PBE0@PBE gives a (1 0 0)-oriented ordered Sn0.5Ge0.5O2 surface (space group Cmmm, no. 65) (6.5 Å thick) an ionization energy of 9.91 eV.
PBE gives a (1 1 0)-oriented CSi2 surface (space group Imma, no. 74) (11.3 Å thick) (remark: doubtful: it includes the strain energy of another functional's geometry) a surface energy per unit area of 1.13 J/m².
EAM (force field) predicts that a (0 0 1)-oriented MoSi2-type Au2Al surface (8.7 Å thick) has a surface energy per unit area of 1.40 J/m².
TPSS gives a neutral Sc vacancy (site 2 of 2) in YSc2In2N5 (space group Cm) (30-atom cell) (remark: doubtful: the moment doesn't fit the electron count, so bands are partly filled on this k-mesh) a computed max. energy gap near EF of 1.487 eV and a computed energy gap between occupied and unoccupied states of 0.000 eV.
PBEsol predicts that MnPdTe2 (space group P-3m1, no. 164) has a total magnetic moment per atom of 0.89 Bohr magnetons per atom.
PBE gives a Pb_{Bi} center in Zr2Rh2BiSb (space group R3m, no. 160) (1/4 substitution) a computed max. energy gap near EF of 0.996 eV and a computed energy gap between occupied and unoccupied states of 0.000 eV.
PBE+D3(BJ) predicts that InSb3Te6 (space group Cm, no. 8) has a unit-cell parameter a of 19.96 Å, a b of 4.281 Å, a c-axis lattice parameter of 7.348 Å, a density of 6.649 g/cc, a mean nearest-neighbour distance of 2.999 Å and a lattice parameter β (conventional cell) of 97.67 deg.
r2SCAN predicts that the (10-10) surface of Pd2As (space group P-62m) (5.8 Å film) has a DOS near EF (about ±0.2 eV) of 0.326 states/eV per atom.